{"formula": "FeN3O3Br", "sg": "No. 186", "case": "at 1 GPa", "xc": "r2SCAN+rVV10", "remark": "doubtful", "me* [m₀]": 5.21}
{"formula": "InAl5As3P3", "sg": "No. 156", "case": "-1.5% uniaxial strain along [11-20]", "xc": "HSE", "me* [m₀]": 0.33}
{"formula": "rhombohedral BN", "case": "at 4.5 GPa", "xc": "non-SCC DFTB+LJ (tight binding)", "me* [m₀]": 0.79}
{"formula": "HfZrPtS6", "sg": "No. 156", "xc": "r2SCAN+D3(BJ)", "me* [m₀]": 0.64}